According to transition-state theory with Eckart tunneling on PBE0-D3(BJ)//ωB97X-D3(BJ), the gas-phase silylation SiHCl3 + SiH2Cl2 → SiHCl2SiHCl2 + HCl (remark: not checked against measurements) has a log10 k at 100 °C (high-pressure limit, k in cm³ molecule⁻¹ s⁻¹) of -46.9, a log10 k at 200 °C (high-pressure limit, k in cm³ molecule⁻¹ s⁻¹) of -40.1, a log10 k at 300 °C (high-pressure limit, k in cm³ molecule⁻¹ s⁻¹) of -35.5 and a log10 k at 400 °C (high-pressure limit, k in cm³ molecule⁻¹ s⁻¹) of -32.3. At the transition-state theory with Eckart tunneling on PBE0-D3(BJ)//ωB97X-D3(BJ) level, the gas-phase silylation Al(CH3CH(CH3)O)(CH3)2 + Si2H6 → Al(SiH3)(CH3)2 + SiH3OCH(CH3)2 (remark: not checked against measurements) shows a log10 k at 100 °C (high-pressure limit, k in cm³ molecule⁻¹ s⁻¹) of -20.9, a log10 k at 200 °C (high-pressure limit, k in cm³ molecule⁻¹ s⁻¹) of -19.8, a log10 k at 300 °C (high-pressure limit, k in cm³ molecule⁻¹ s⁻¹) of -19.1 and a log10 k at 400 °C (high-pressure limit, k in cm³ molecule⁻¹ s⁻¹) of -18.6. At the transition-state theory with Eckart tunneling on r2SCAN-D4//ωB97X-D3(BJ) level, the gas-phase abstraction Ru(dmpd)2 + H → Ru(CH3C(CH2)CHC(CH2)CH2)(dmpd) + H2 (dmpd: 2,4-dimethylpentadienyl) (remark: not checked against measurements) shows a log10 k at 100 °C (high-pressure limit, k in cm³ molecule⁻¹ s⁻¹) of -11.1, a log10 k at 200 °C (high-pressure limit, k in cm³ molecule⁻¹ s⁻¹) of -11.0, a log10 k at 300 °C (high-pressure limit, k in cm³ molecule⁻¹ s⁻¹) of -10.9 and a log10 k at 400 °C (high-pressure limit, k in cm³ molecule⁻¹ s⁻¹) of -10.8. According to transition-state theory with Eckart tunneling on CCSD(T)//ωB97X-D3(BJ), the gas-phase silylation SiHCl3 + SiHCl3 → Si2Cl6 + H2 (remark: not checked against measurements) has a log10 k at 100 °C (high-pressure limit, k in cm³ molecule⁻¹ s⁻¹) of -57.4, a log10 k at 200 °C (high-pressure limit, k in cm³ molecule⁻¹ s⁻¹) of -48.6, a log10 k at 300 °C (high-pressure limit, k in cm³ molecule⁻¹ s⁻¹) of -42.7 and a log10 k at 400 °C (high-pressure limit, k in cm³ molecule⁻¹ s⁻¹) of -38.5.